Calculated properties

Mg3SSe2 (Immm), +1% (001) biaxial strain by DFT-r2SCAN (remark: without LO-TO splitting) => highest optical phonon frequency at Γ 258 cm⁻¹
La6Zn4AlSn (I4/mmm) by HISS => theoretical band gap E_g 0.00 eV
magnetite (Fe3O4) (Fd-3m), pressure: 20 GPa by DFT-PBEsol (remark: doubtful: the run may have ended in a false, metastable or unconverged electronic or spin state) => lowest optical-branch frequency at the BZ center (negative for an imaginary mode) 162.7 cm⁻¹
spinel MgIn2Se4 by MACE-MPA-0 (machine-learned potential) => lowest optical-branch frequency at the BZ center (negative for an imaginary mode) 28.61 cm⁻¹